Computed values

PbSn₅As₆ (space group Cm) by HSE06+D3(BJ) -> calculated energy band gap 0.3 eV
cubic perovskite NbBaO₃ (space group Pm-3m) by DFT (r2SCAN) -> electron-phonon coupling strength λ 0.217, electron mean free path λ (300 K) 15.40 nm
Zn₂AgLi (space group Fm-3m) by WC -> calculated energy band gap 0.0 eV
Nb₂Ta (space group Cmmm) by DFT (r2SCAN) (remark: without LO-TO splitting) -> highest Γ-point phonon frequency 207 1/cm
MnSe₂ (manganese diselenide) (space group P6₃/mmc) by PBEsol+DMFT (remark: not the ground state) -> highest long-lived on-site d-electron moment in the paramagnetic (PM) phase 3.125 μ_B, maximum short-time (τ = 0) d-shell moment 3.379 μ_B
CuPd₂Zr (space group I4/mmm) by DFT (r2SCAN) -> basal-plane resistivity due to electron-phonon scattering at 300 K 11.05 micro-ohm cm, phonon-limited electrical resistivity ρ_c at 300 K 11.07 micro-ohm cm, electron-phonon coupling strength λ 0.190, electron mean free path λ (300 K) 13.26 nm
CuNb₃ (space group Cmmm) by DFT (PBEsol) -> transverse wave speed c_T in a polycrystalline solid 2.335 km/s, Debye temperature from elastic constants 310.9 K
HfWO₄ (space group Imm2), on the lattice of WTiO4 by DFT (r2SCAN) -> softest optical mode frequency at q = 0 (negative if unstable) -114.6 1/cm
Al₈PAs₅Sb₂ (space group R3m) by DFT (r2SCAN) (remark: without LO-TO splitting) -> highest Γ-point phonon frequency 440 1/cm
HfVB4 (space group Pmma), 2 + 2 superlattice by hybrid DFT (HSE06) -> average DOS within approximately ±0.4 eV of the Fermi level 0.266 states/eV per atom
AlGaCuRu (space group F-43m) by r2SCAN+D3(BJ)-ATM -> average volume per atom 13 A^3/atom
LaCaS₂ (space group R-3m), on the lattice of CaYS2 by hybrid DFT (HSE06) -> average DOS within approximately ±0.2 eV of the Fermi level 0.285 states/eV per atom, ⟨v_F⟩ 7.243 10⁵ m/s
Ti₂ZrScSb₂ (space group I4mm) by r2SCAN+SOC -> average volume per atom 21 A^3/atom
NaKInGaF6 (space group F-43m) by PET-OMat-S+D3(BJ) (machine-learned potential) -> average volume per atom 15 A^3/atom
SnNi₂Sb (space group P-6m2), +2.4% biaxial strain in the (0001) plane by DFT (PBEsol) -> average volume per atom 17 A^3/atom
RuW₄Ta (space group P-3m1) by WC -> average DOS within approximately ±0.2 eV of the Fermi level 0.795 states/eV per atom